Simulation summary

When PaSr2Li3Se6 in C2/m is calculated with HSE06, the calculated band gap is 2.75 eV.
When TaNiPtCu in I-4m2 is calculated with r2SCAN, the elastic constant (C11) is 272 GPa, the elastic constant (C12) is 233 GPa, the elastic constant (C13) is 201 GPa, the elastic constant (C33) is 368 GPa, the elastic constant (C44) is 103 GPa and the elastic constant (C66) is 146 GPa.
When Ag2SrGeSe2S2 in C2 is calculated with r2SCAN, the energy above hull is 8 meV/atom, the cohesive energy is 3.63 eV/atom and the density is 5.13 g/cm³.
When Ir6Zr5Sc in C2/m is calculated with r2SCAN, the electrons per atom (filled shells, Sc 3d) is 1.8, the band centre from the Fermi level (filled shells, Sc 3d) is -3.10 eV, the electrons per atom (filled shells, Zr 4d) is 3.0, the band centre from the Fermi level (filled shells, Zr 4d) is -3.23 eV, the electrons per atom (filled shells, Ir 5d) is 8.0 and the band centre from the Fermi level (filled shells, Ir 5d) is -3.30 eV.
When TbCoSi in Pnma is calculated with r2SCAN, the field gradient Vzz (Co) is 4.66 ×10²¹ V/m², the field gradient's asymmetry (Co) is 0.99, the quadrupole coupling size (Co) is 47.3 MHz, the highest NQR line (Co) is 9.06 MHz, the field gradient Vzz (Si) is 1.66 ×10²¹ V/m² and the field gradient's asymmetry (Si) is 0.08.
We ran r2SCAN on Ga5Pd3Y2 in Ibam and found that its unscreened plasma energy of free electrons is 2.92 eV, its least unscreened plasma energy over polarisations is 2.59 eV, its lowest plasmon is 13.72 eV, its plasmonic quality −ε1/ε2 at 633 nm is 0.29, its sunlight absorbed by an opaque piece is 42 % and its daylight through a 10 nm film is 33 %.
When Ga3RhY2 in Cm is calculated with r2SCAN, the bulk modulus is 93 GPa.
We ran r2SCAN on IrV8Ta3 in R3m and found that its volume is 14.5 Å³ per atom.
We ran r2SCAN on Cu2Ca3Si3 in Cmcm and found that its reflectance (450 nm) is 44 %, its reflectance (550 nm) is 50 %, its reflectance (633 nm) is 48 % and its reflectance (650 nm) is 47 %.
We ran r2SCAN on IrBi2NaO6 in P21/c and found that its quadrupole coupling size (Bi) is 318 MHz and its highest NQR line (Bi) is 52.7 MHz.
We ran r2SCAN+rVV10 shifted to the HSE06 gap on Cs2Te2 in Pbam and found that its refractive index at long wavelengths is 2.27, its electronic permittivity is 5.17, its refractive index at 589 nm is 2.69, its birefringence at long wavelengths is 0.416, its birefringence at 589 nm is 0.934 and its onset of direct absorption at 1 per μm is 2.24 eV.
When Bi6Y5Sr in C2/m is calculated with r2SCAN+rVV10, the nearest neighbours (Y–Bi) is 3.10 Å and the nearest neighbours (Sr–Bi) is 3.27 Å.